With r²SCAN, we obtain for Al5Sb3Te3 [No. 8] (temperature: 300) a r2SCAN-BTE phonon thermal conductivity at 300 K, maximised over all directions of 11.99 W/(m·K), an isotope-pure κ_ph at T = 300 K, averaged over directions (BTE, r2SCAN) of 8.04 W/(m·K), a Γ_4ph/Γ_total of heat-carrying phonons at 300 K (r2SCAN, BTE) of 16.4 %, a mean free path above which phonons carry half of the heat at 300 K (Boltzmann transport, r²SCAN) of 49.7 nm, a lattice thermal conductivity κ_a at 300 K from r2SCAN BTE calculations of 4.42 W/(m·K) and a phonon thermal conductivity along b at 300 K from r²SCAN Boltzmann transport calculations of 11.99 W/(m·K).
With HSE06, we obtain for PbDy2S4 [No. 62] (remark: without LO-TO splitting) an ω_max(Γ) of 336 cm-1.
With r²SCAN, we obtain for the (01-14) facet of GaAl2P3 [No. 156] a surface energy per unit area of 1.00 J m⁻².
With r²SCAN, we obtain for CaCu4Al8 [I4/mmm] an intrinsic resistivity at 300 K of 10.3 micro-ohm cm.
Calculations on LaB2C2 [No. 127] (wavelength: 633, thickness: 10) with PBEsol yield a smallest principal value of ħω_p of 3.74 eV, a second-highest principal plasma energy divided by the highest of 1, a width of the transparency window above the lowest plasmon of 0.01 eV, a reflectance at 633 nm of 29 %, a LSPR quality factor −ε′/ε″ (λ = 633 nm) of 0.00 and a CIELAB L* of 58.
With r²SCAN, we obtain for the (10-12) facet of ScHf3N2 [No. 164] a surface energy per unit area of 2.11 J m⁻².
Calculations on HgBeTe2 [No. 122] with r²SCAN yield an atomic volume of 28.2 Å³ per atom.
With HSE06, on the structure from r2SCAN+rVV10, of the electrons alone, at long wavelengths, we obtain for cesium strontium iodide [No. 63] a HSE06-calculated refractive-index anisotropy Δn of 0.011 and a refractive index n (HSE06) of 1.784.